DFT results

| Formula | Case | Method | Remark | Mean energy of the second-lowest majority-spin Nb d level in the conduction band (above the valence band edge) [eV] | Bottom of the second-lowest majority-spin Nb d level in the conduction band (above the valence band edge) [eV] | Top of the second-lowest majority-spin Nb d level in the conduction band (above the valence band edge) [eV] | Filling of the second-lowest majority-spin Nb d level in the conduction band [%] | Share on Nb of the second-lowest majority-spin Nb d level in the conduction band [%] |
|---|---|---|---|---|---|---|---|---|
| MgZnO2 (Pmc21) with Nb on 3.12% of the Mg sites (6.6×10²⁰ cm⁻³) | ordered alloy, periodic array of neutral dopants, at the undoped r2SCAN lattice, no spin-orbit coupling | DFT-r2SCAN | not checked against measurements | 4.99 | 4.85 | 5.44 | 0.0 | 56 |